1. 4H-SiC [P6$_3$mc, #186], complex of a Si vacancy and O substituting for C (V$_\text{Si}$–O$_\text{C}$), 4H polytype, charge -1, spin 1/2, on the hexagonal site of C and the quasi-cubic site of Si, about C1 symmetry, nucleus: C with 3 Si at 1.78 to 1.80 Å, 3.33 Å from the atom with the most spin: r2SCAN on HSE06 geometries (remark: in a test radical the isotropic part was over 25% off the all-electron value) A$_{iso}$(¹³C) 21.2 MHz, dipolar part of the ¹³C hyperfine interaction, (A∥ − A$_{iso}$)/2 4.75 MHz